Computed values

Compound  Symmetry  Method  Remark  Result  measured
ScIrZnGa  F4̄3m  r2SCAN  -  DOS at EF with SOC 0.30 per eV per atom  -
K₂Dy₂USe₆  C2/m  r²SCAN+rVV10  4f levels left out  energy above hull (E_hull) 11 meV per atom; density 5.42 g cm⁻³; net moment of the non-4f electrons 0.00 μB per formula unit  -
Al2CO  P-4m2  r2SCAN  -  O-site Vzz -2.55 ×10²¹ V/m²; EFG asymmetry parameter η at the O site 0.00; magnitude of the O quadrupole coupling constant 1.58 MHz; highest O NQR frequency 0.474 MHz  -
BiAuSe  P3m1  r²SCAN+rVV10  -  density 11.1 g cm⁻³  -
LiY4S5  I4/m  r2SCAN  -  ε2 at 0.5 eV excluding the intraband (Drude) term 8.1; ε2 at 0.75 eV excluding the intraband (Drude) term 15; ε2 at 1 eV excluding the intraband (Drude) term 22; ε2 at 1.25 eV excluding the intraband (Drude) term 7.9; ε2 at 1.5 eV excluding the intraband (Drude) term 3.6; ε2 at 2 eV excluding the intraband (Drude) term 1.4  -
C₇H₇CaNO₆  C2/c  r²SCAN+rVV10  -  elastic constant C46 -0.6 GPa  -
Sc₃NiPt₂  P3̄m1  r2SCAN  -  unscreened Drude plasma energy 5.52 eV; minimum unscreened ħω_p over polarizations 5.46 eV; lowest plasmon energy 12.52 eV; localized surface plasmon resonance quality factor −ε1/ε2 at 633 nm 0.63; solar energy absorption of an opaque layer 37 %; visible light transmittance of a 10 nm film 53 %  -
RbBiOsO6  P312  r2SCAN  -  mh (∥ ab) 0.85 m_e  -
Li4Sc3TaS8  R-3m  HSE06  -  calculated band gap 0.0 eV  -
Sr₂MgAu₄Ge₃  P4̄m2  r2SCAN  -  mean Bader charge on strontium atoms 1.43 e; mean Bader charge on magnesium atoms 1.54 e; mean Bader charge on gold atoms -1.09 e; mean Bader charge on germanium atoms -0.02 e  -
PaPuS3  Pnma  r2SCAN  -  DOS at EF with SOC 0.74 per eV per atom  -
Sr₆Ir₂In  Immm  r2SCAN  -  electron population outside the atomic regions per formula unit 0.64  -
Sc6PdAu5  Cmmm  r2SCAN  -  real permittivity ε′ at 633 nm -3.6; ε″(633 nm) 5.2  -
Ba₅Au₂Zn  I4/mcm  r2SCAN  -  barium 5d density of states at the Fermi energy per eV per barium atom 0.99; gold 5d density of states at the Fermi energy per eV per gold atom 0.038; zinc 3d density of states at the Fermi energy per eV per zinc atom 0.004  -
SrLaTeSe  R3m  r²SCAN+rVV10  -  unscreened Drude plasma energy 3.39 eV; minimum unscreened ħω_p over polarizations 3.06 eV; lowest plasmon energy 1.43 eV; extent of the optically clear region above the plasmon energy 0.00 eV; solar energy absorption of an opaque layer 67 %; visible light transmittance of a 10 nm film 81 %  -
Ag2SnTe3  Cmc21  HSE06  -  calculated minimum direct band gap 0.61 eV; calculated band gap in the presence of spin-orbit coupling 0.37 eV; calculated direct band gap with SOC 0.37 eV  Ag2SnTe3 (phase not stated): band gap = 0.08 eV (electrical)
CaNbO₃  Imma  HSE06  -  calculated band gap 0.0 eV  -
Ni₂RuPd  P4/mmm  r2SCAN  -  density of states at the Fermi energy 0.83 per eV per atom  -
SrPd₅Ge₂  Immm  r2SCAN  -  closest Pd–Ge contact distance 2.43 Å; closest Sr–Ge contact distance 3.26 Å  -
vanadium(III) fluoride  I4₁/a  r²SCAN+U shifted to the HSE06 gap  -  index of refraction at 589 nm for light polarized perpendicular to the c-axis 1.51; refractive index n in the crystallographic c direction at λ = 589 nm 1.50  VF3 (R-3c): refractive index = 1.536 (at 589 nm, in the basal plane), refractive index = 1.544 (at 589 nm, along c)
Ca2Pd3GaGe4  P-4m2  r2SCAN  -  hyperbolic window width 0.00 eV; ⟨ε2^inter⟩ (800–2500 nm) 34  -
RbKCl6  P2/m  r²SCAN+rVV10  -  Rb-site Vzz 2.02 ×10²¹ V/m²; EFG asymmetry parameter η at the Rb site 0.02; magnitude of the Rb quadrupole coupling constant 6.51 MHz; highest Rb NQR frequency 3.26 MHz; K-site Vzz 0.91 ×10²¹ V/m²; EFG asymmetry parameter η at the K site 0.06  -
Dy₃Ni₆Ga₂  Im3̄m  r2SCAN  -  mean Bader charge on dysprosium atoms 1.30 e; mean Bader charge on nickel atoms -0.54 e; mean Bader charge on gallium atoms -0.30 e  -
SrY₆OsBr₁₂  R3̄  r²SCAN+rVV10  -  worst-axis resistivity scaling figure of merit ρ0 × λ 353 ×10⁻¹⁶ Ω m²; transport spin polarization Pt -100 %  -
NH4TlCl4  I41/a  r²SCAN+rVV10  -  in-plane (ab) electron effective mass 0.78 m_e; me* along c 0.88 m_e  -
HfTi₂AuN  P4/mmm  r2SCAN  -  density 10.8 g cm⁻³  -
SrMgVF₆  P3̄1c  r²SCAN+U  -  magnitude of the Mg quadrupole coupling constant 1.43 MHz; highest Mg NQR frequency 0.429 MHz; V-site Vzz 0.85 ×10²¹ V/m²; EFG asymmetry parameter η at the V site 0.00; magnitude of the V quadrupole coupling constant 1.07 MHz; highest V NQR frequency 0.229 MHz  -
Ta₂NbW₃Mo₆  Immm  r2SCAN  -  magnitude of the Nb quadrupole coupling constant 2.04 MHz; highest Nb NQR frequency 0.341 MHz  -
KTl₂V₃F₁₂  R3̄m  r²SCAN+U  -  mh (∥ ab) 4.2 m_e  -
C₄H₈CdF₄MoN₂O₄  P3₂21  r²SCAN+rVV10  -  number of 2p electrons per fluorine atom in filled states 5.6; mean energy of the filled fluorine 2p states measured from the valence band edge -3.34 eV  -
CaAlAsO  P6₃mc  r²SCAN shifted to the HSE06 gap  -  index of refraction at 589 nm for light polarized perpendicular to the c-axis 2.68; refractive index n in the crystallographic c direction at λ = 589 nm 2.32  -
Th₂Fe₁₇H₃  R3̄m  r2SCAN  -  DOS at EF with SOC 0.49 per eV per atom  -